At the r2SCAN+rVV10 shifted to the HSE06 gap level, K3AuH2 (space group P21/m) shows an index of refraction at 26° to the a-axis for a wavelength of 589 nm of 2.05, a RI at 589 nm (13° from the c axis) of 2.12 and a refractive index for 589 nm light polarised parallel to the b-axis of 2.25.
According to r2SCAN+rVV10 shifted to the HSE06 gap, C$_{10}$H$_9$CuN$_3$O$_6$PV (space group P$\bar{1}$, No. 2) has an index of refraction at 18° to the a-axis for a wavelength of 589 nm of 1.69, a RI at 589 nm (18° from the c axis) of 1.96 and a refractive index at 589 nm in a direction 24° from the b axis of 2.08.
According to r2SCAN+U shifted to the HSE06 gap, Rb$_2$WF$_7$ (space group C2/c, No. 15) has an index of refraction at 13° to the a-axis for a wavelength of 589 nm of 1.55, a refractive index for 589 nm light polarised parallel to the b-axis of 1.56 and a RI at 589 nm (31° from the c axis) of 1.57.
According to r2SCAN+rVV10 shifted to the HSE06 gap, C$_{11}$H$_{14}$BrNO$_2$ (space group P$\bar{1}$, No. 2) has a refractive index at 589 nm in a direction 54° from the b axis of 1.56, a RI at 589 nm (38° from the c axis) of 1.83 and an index of refraction at 42° to the a-axis for a wavelength of 589 nm of 1.89.
According to r2SCAN shifted to the HSE06 gap, Si$_2$(CN$_2$)N$_2$ (space group Aea2, No. 41) has an index of refraction for a-polarized light (589 nm) of 1.68, a refractive index for 589 nm light polarised parallel to the b-axis of 2.17 and a RI at 589 nm (along c) of 1.69.
According to r2SCAN shifted to the HSE06 gap, RbSr$_2$NbO$_5$ (space group Immm, No. 71) has an index of refraction for a-polarized light (589 nm) of 1.96, a refractive index for 589 nm light polarised parallel to the b-axis of 1.96 and a RI at 589 nm (along c) of 2.04.
According to r2SCAN+rVV10 shifted to the HSE06 gap, C2H3AgN3O4Re (space group P-1, No. 2) has a n (λ = 589 nm, E nearly ⊥ bc) of 1.87, a refractive index at 589 nm in a direction 22° from the b axis of 1.97 and a RI at 589 nm (22° from the c axis) of 1.99.
According to r2SCAN shifted to the HSE06 gap, Yb2O2(CO3) (space group Cmcm) has an index of refraction for a-polarized light (589 nm) of 1.74, a refractive index for 589 nm light polarised parallel to the b-axis of 1.83 and a RI at 589 nm (along c) of 1.89.